Calculated properties

compound  symmetry  system  theory  remark  ionization potential [eV]  experiment
t-zirconia  -  (100) surface plane, 16.3 Å film  DFT-HSE06  -  6.67  -
diamond (carbon)  -  (110) surface plane, 8.8 Å film, hydrogen-capped  DFT-PBEsol  -  3.12  -
orthorhombic Sc<sub>2</sub>AlN<sub>3</sub>  Cmcm, No. 63  (001) surface plane, 8.7 Å film  DFT-PBE  -  3.52  -
rock-salt thallium bromide  Fm-3m, No. 225  (001) surface plane, 16.9 Å film  PBE0@PBE  -  6.41  -
monoclinic Ge<sub>2</sub>STe  Cm, No. 8  (010) surface plane, 6.0 Å film  WC  -  4.97  -
rhombohedral In<sub>2</sub>PAs  R3m, No. 160  (11-20) surface plane, 8.6 Å film  DFT-r2SCAN  -  5.32  -
monoclinic Sc<sub>4</sub>SeTe<sub>5</sub>  Cm, No. 8  atomically thin sheet, 2 layers  vdW-DF  -  5.34  -
WAsBr  -  phosphorus at the arsenic position (P<sub>As</sub>) in a sheet, under +2% of biaxial strain in its plane, 1 in 12  vdW-DF-cx  doubtful  6.05  -
SnPtS<sub>4</sub>  -  atomically thin sheet  DFT-HSE06  -  6.79  -
Sn<sub>3</sub>GeS<sub>4</sub>  -  atomically thin sheet  DFT-HSE06  doubtful  5.22  -
Ga<sub>2</sub>NAs  -  film, in (11-20) orientation,, about 7 Å thick (on the ordered crystal's own axes), with Sb for the outermost As  DFT (LDA)  -  4.92  -
InS (indium monosulfide)  -  antimony at the sulfur position (Sb<sub>S</sub>) in a sheet, 12.5% Sb  DFT-HSE06  doubtful: the step to a band edge, which was taken from another method's bands, may not hold here  6.26  -
trigonal H<sub>2</sub>ZnO<sub>2</sub>  P-3m1, No. 164  atomically thin sheet, 1 layer  PBE+D3(BJ)  -  3.94  -
rhombohedral Ga<sub>5</sub>PAs<sub>4</sub>  R3m, No. 160  (11-20) surface plane, 4.0 Å film  r²SCAN+D3(BJ)-ATM  -  5.55  -
orthorhombic CuSbS<sub>2</sub> (copper antimony disulfide)  Pnma, No. 62  (100) surface plane, 15.0 Å film  PBE+D3(BJ)  -  5.02  CuSbS2 (Pnma): ionisation energy 4.98 eV (XPS)
rock-salt AgCl  Fm-3m  (001) surface, 13.6 Å film  DFT-r2SCAN  -  5.47  AgCl (Fm-3m): ionisation energy 6 eV (photoemission threshold)
monoclinic GeSiO<sub>4</sub>  P2<sub>1</sub>, No. 4  (001) surface plane, 21.1 Å film  DFT-PBEsol  -  8.07  -
SiAs (silicon arsenide)  -  atomically thin sheet  PBE+D3(BJ)  -  5.41  -
ZrSnS4  P2/m  sheet, 1 layer  r²SCAN+D3(BJ)  -  6.90  -
In5P2Sb3  Imm2  (100) surface, 6.6 Å film  HSE03  -  5.13  -
ilmenite lithium niobate  -  (0001) surface plane, 4.7 Å film  DFT-PBEsol  -  6.65  -
diamond cubic silicon  -  (110) surface plane, 11.5 Å film, hydrogen-capped  HSE06@PBE  -  5.03  -
GeO<sub>2</sub> (germanium dioxide)  -  film, in (001) orientation,, about 9 Å thick  DFT-HSE06  -  9.30  -
wurtzite InP  P63mc  (10-10) surface, 3.6 Å film  DFT-PBEsol  -  5.30  InP (F-43m): ionisation energy 5.7 eV (sum of gap and electron affinity)